- SnSb$_{2}$As (Pmm2, orthorhombic): RPA@r2SCAN (remark: doubtful: the cell and its end members may not have kept one structure) energy of mixing from SnSb3 and SnAs3 in the Pmm2 structure 6.706 meV/atom
- ordered SnSb$_{1.5}$As$_{1.5}$ (Fmm2, orthorhombic): WC (remark: doubtful: it includes the strain energy of another functional's geometry) energy of mixing from SnSb3 and SnAs3 in the Pmm2 structure -11.62 meV/atom